Calculated properties

At the r2SCANh level, cubic PbTiO3 (space group Pm-3m, #221) shows a theoretical band gap E_g of 2.6 eV.

According to HSE06+D3, AgHg2AlTe4 (space group Pmn21, #31) has a theoretical band gap E_g of 1.1 eV.

At the r²SCAN level, HfMnFe4 (space group F-43m) shows a theoretical band gap E_g of 0.0 eV.

At the HSE06 with spin-orbit coupling level, nevskite (BiSe) (space group P-3m1, #164) shows a theoretical band gap E_g of 0.0 eV.